{"compound": "Ca3AgAu4", "space_group": "P4/mmm", "method": "r²SCAN", "DOS at the Fermi level [per eV per atom]": 0.38}
{"compound": "In2Nb13", "space_group": "#2", "method": "r²SCAN", "DOS at the Fermi level [per eV per atom]": 0.94}